First-principles data

## TiAlAs (Fdd2), +3.6% biaxial strain in the (001) plane, other dimensions held
r2SCAN results
density of states N(E) averaged over approximately EF ± 0.2 eV: 0.349 states/eV per atom
strain energy: 39.21 meV atom⁻¹
average in-plane stress (σxx + σyy)/2 (tensile > 0): 10.36 GPa

## NbMoS2Se2 (No. 187)
PBE results
density of states N(E) averaged over approximately EF ± 0.2 eV: 0.497 states/eV per atom

## Ta2NbC3 (No. 139), +4.5% shear strain between [100] and [001]
r2SCAN results
density of states N(E) averaged over approximately EF ± 0.2 eV: 0.272 states/eV per atom

## RuMnS4 (Cmmm)
PBE results
remark: not the ground state
density of states N(E) averaged over approximately EF ± 0.2 eV: 0.796 states/eV per atom
spin polarization near the Fermi level: 10.35 %
maximum local spin moment: 2.355 μB

## Mo3Al (No. 225), on the lattice of Cu3Al
WC results
density of states N(E) averaged over approximately EF ± 0.2 eV: 0.592 states/eV per atom
mean Fermi speed: 5.581 10⁵ m/s

## InGaSbCl (No. 156), at 2 GPa
rev-vdW-DF2 results
density of states N(E) averaged over approximately EF ± 0.2 eV: 0.329 states/eV per atom

## rock-salt InN (No. 225), +2.4% biaxial strain in the (001) plane
LDA+SOC results
remark: doubtful
density of states N(E) averaged over approximately EF ± 0.2 eV: 0.023 states/eV per atom

## rock-salt AlAs (No. 225)
WC results
density of states N(E) averaged over approximately EF ± 0.2 eV: 0.396 states/eV per atom
mean Fermi speed: 7.404 10⁵ m/s

## CsLi2CuS2 (P-6m2)
PBE results
density of states N(E) averaged over approximately EF ± 0.2 eV: 0.174 states/eV per atom

## Sn2GeC (No. 115), +2% biaxial strain in the (001) plane
r2SCAN results
remark: doubtful
density of states N(E) averaged over approximately EF ± 0.2 eV: 0.084 states/eV per atom

## CuVOTe (No. 129), +0.5% biaxial strain in the (001) plane
PBEsol results
density of states N(E) averaged over approximately EF ± 0.2 eV: 0.538 states/eV per atom
spin polarization near the Fermi level: 75.21 %
maximum local spin moment: 2.009 μB
strain energy: 0.446 meV atom⁻¹
average in-plane stress (σxx + σyy)/2 (tensile > 0): 0.934 GPa

## Hf2CSi (No. 59)
optB88-vdW results
density of states N(E) averaged over approximately EF ± 0.2 eV: 0.232 states/eV per atom

## TaMoP2Cl2 (No. 187)
r2SCAN+rVV10 results
density of states N(E) averaged over approximately EF ± 0.2 eV: 0.627 states/eV per atom

## Co2GeSi (No. 123)
PBE results
density of states N(E) averaged over approximately EF ± 0.2 eV: 0.530 states/eV per atom
mean Fermi speed: 3.848 10⁵ m/s
spin polarization near the Fermi level: -17.88 %
maximum local spin moment: 0.510 μB

## HfWS2Se2, 2D sheet
PBE results
density of states N(E) averaged over approximately EF ± 0.2 eV: 0.534 states/eV per atom

## WMoRuCo (No. 47)
PBE results
density of states N(E) averaged over approximately EF ± 0.2 eV: 0.823 states/eV per atom
mean Fermi speed: 5.196 10⁵ m/s

## AuCuSn2 (P-3m1), +1.6% biaxial strain in the (0001) plane, other dimensions held
PBE results
density of states N(E) averaged over approximately EF ± 0.2 eV: 0.351 states/eV per atom
mean Fermi speed: 10.85 10⁵ m/s
strain energy: 5.206 meV atom⁻¹
average in-plane stress (σxx + σyy)/2 (tensile > 0): 2.448 GPa

## MnFePtNi (No. 47), +0.8% biaxial strain in the (010) plane
PBE results
density of states N(E) averaged over approximately EF ± 0.2 eV: 1.072 states/eV per atom
mean Fermi speed: 2.936 10⁵ m/s
spin polarization near the Fermi level: -42.36 %
maximum local spin moment: 3.231 μB
strain energy: 0.890 meV atom⁻¹
average in-plane stress (σxx + σyy)/2 (tensile > 0): 1.380 GPa

## Ni3Al2Sb2 (No. 8), +3.6% shear strain between [001] and [010]
PBE results
density of states N(E) averaged over approximately EF ± 0.2 eV: 0.418 states/eV per atom
strain energy: 4.348 meV atom⁻¹
τ_shear: 2.348 GPa

## Zr2TiNbN4 (Pmmm)
LDA results
density of states N(E) averaged over approximately EF ± 0.2 eV: 0.394 states/eV per atom

## TaNb3Mo2 (No. 164), +2.25% shear strain between [0001] and [1-100]
PBE results
density of states N(E) averaged over approximately EF ± 0.2 eV: 0.824 states/eV per atom

## CaYSbS (No. 123)
r2SCAN results
density of states N(E) averaged over approximately EF ± 0.2 eV: 0.021 states/eV per atom

## Ga2Ge2Te5 (No. 164), on the lattice of Sc2Ge2Te5
rVV10 results
density of states N(E) averaged over approximately EF ± 0.2 eV: 0.464 states/eV per atom

## Nb2W2Mo (No. 12)
PBEsol results
density of states N(E) averaged over approximately EF ± 0.2 eV: 0.506 states/eV per atom

## CrMoC2 (R-3m)
RPBE results
density of states N(E) averaged over approximately EF ± 0.2 eV: 0.498 states/eV per atom
mean Fermi speed: 3.845 10⁵ m/s
spin polarization near the Fermi level: 27.97 %
maximum local spin moment: 1.702 μB

## B11 TiAg, +0.75% uniaxial strain along [100]
LDA results
density of states N(E) averaged over approximately EF ± 0.2 eV: 0.424 states/eV per atom
mean Fermi speed: 4.294 10⁵ m/s
strain energy: 0.277 meV atom⁻¹
σ_uniaxial (tensile > 0): 1.071 GPa

## Y4Te3 (No. 166)
r2SCAN results
density of states N(E) averaged over approximately EF ± 0.2 eV: 0.589 states/eV per atom

## ReWS2Se2 (No. 156), at 6 GPa
PBE results
density of states N(E) averaged over approximately EF ± 0.2 eV: 0.407 states/eV per atom

## NbWTe4 (No. 8)
RPBE results
density of states N(E) averaged over approximately EF ± 0.2 eV: 0.533 states/eV per atom

## Fe4Co5Pt (No. 65)
LDA results
remark: doubtful
density of states N(E) averaged over approximately EF ± 0.2 eV: 2.133 states/eV per atom
spin polarization near the Fermi level: -1.00 %
maximum local spin moment: 2.479 μB

## Cr2NbMoN4 (No. 156)
PBE results
density of states N(E) averaged over approximately EF ± 0.2 eV: 0.492 states/eV per atom

## HfNiZn5 (P4/mmm)
PBE results
density of states N(E) averaged over approximately EF ± 0.2 eV: 0.426 states/eV per atom